Computed values

clean Ge(100)-p(2×2) buckled-dimer surface after addition of 3.1 HBr per nm², recoil ejection of Br from the surface, outermost Br coordinated to 1 Ge of the surface, one run after a 3.901 eV kick straight out along the normal, lateral cell area 1.28 nm², 0 K; r2SCAN molecular dynamics; restoring force on the bromine atom at t = 18.39 fs 1.98 eV/Å; restoring force on the bromine atom at t = 38.19 fs 1.80 eV/Å; restoring force on the bromine atom at t = 62.39 fs 1.43 eV/Å; restoring force on the bromine atom at t = 93.19 fs 0.88 eV/Å; restoring force on the bromine atom at t = 132.79 fs 0.35 eV/Å